HISS gives Tl2CuAgS2 (P-4m2) (remark: doubtful: it includes the strain energy of another functional's geometry) a TlCuS–TlAgS mixing energy (P4/nmm endmembers as reference) of 39.21 meV/atom.